Computed values

Formula	Symmetry	System	Theory	Result
hexagonal Pd2 Sb1 Zr1(10-10) slab	P63/mmc, no. 194	11.5 Å film	PET-MAD-S 1.6 (machine-learned potential)	surface energy 1.5 J/m²
Ir3InAl2	P4/mmm	-	DFT (PBEsol)	density of states within about 0.4 eV of the Fermi level 0.250 states/eV per atom